Simulation summary

optB88-vdW//r²SCAN+rVV10 gives the reaction O-H* + Ru(tmm)(CO)3 → O-Ru(CO)3(tmm·H)* (Ru(tmm)(CO)3 = tricarbonyl(trimethylenemethane)ruthenium) at a full inhibitor layer of (dimethylamino)dimethyl(3,3,3-trifluoropropyl)silane (bound by SiMe2(C2H4CF3)(NMe2) + H* → SiC5H10F3* + C2H7N; 2.1 per nm²) on amorphous SiO2 with 4.1 OH per nm² (1.45 nm² cell) (remark: not checked against measurements; from a constrained structure, not a true saddle; one patch of a glass that a learned potential made; the slab has a lower form) a transition-state energy (relative to the separated reactants) of 0.74 eV, an activation barrier (from the adsorbed state) of 1.58 eV and a shift of the transition-state energy by the inhibitor (inhibited less uninhibited surface, each at its best site) of 0.84 eV.
optB88-vdW//r²SCAN+rVV10 gives the reaction N-H* + HfCp(NMe2)3 → N-Hf(NMe2)3* + CpH (HfCp(NMe2)3 = (cyclopentadienyl)tris(dimethylamido)hafnium) on amorphous Si3N4 with 4.3 NH2 and 4.3 NH per nm² (1.16 nm² cell) (remark: r2SCAN+rVV10 missed its lab check on barriers; crowded by its periodic images; its edge-sharing tetrahedra may be unusually reactive; one patch of a glass that a learned potential made; the slab has a lower form) a transition-state energy (relative to the separated reactants) of -0.03 eV.
r²SCAN+rVV10 gives the reaction Ru(EtCp)(NC4H4) → Ru(EtCp)* + NC4H4* (Ru(EtCp)(NC4H4) = (ethylcyclopentadienyl)(pyrrolyl)ruthenium) at a full inhibitor layer of acetylacetone (enol) (bound by Hacac → C5H7O2* + ½ H2; 3.4 per nm²) on bare TiN(100) slab (in-plane cell area 1.78 nm²) (remark: not checked against measurements; a surface atom is drawn up, over an unknown barrier; from a constrained structure, not a true saddle) a transition-state energy (relative to the separated reactants) of 5.98 eV and a shift of the transition-state energy by the inhibitor (inhibited less uninhibited surface, each at its best site) of 6.52 eV.
rev-vdW-DF2//r²SCAN+rVV10 predicts that the reaction [C6H6N]H* + Ru(EtCp)2 → [C6H6N]Ru(EtCp)* + EtCpH (Ru(EtCp)2 = bis(ethylcyclopentadienyl)ruthenium) at a full inhibitor layer of aniline (bound by aniline → C6H6N* + ½ H2; 4.0 per nm²), less one molecule per cell, on Ru(0001), with a quarter layer of O in hcp hollows (2×2) (1.76 nm² cell) (remark: not checked against measurements) has a transition-state energy (relative to the separated reactants) of 1.67 eV, an activation barrier (from the adsorbed state) of 2.32 eV, a reaction energy (from the separated reactants to the adsorbed products) of 1.02 eV and a reaction energy (from the separated reactants to the separated products) of 1.58 eV.